r2SCAN+rVV10 predicts that KInO2 in R-3m has a rigidity modulus of 57 GPa and a modulus of elasticity of 144 GPa.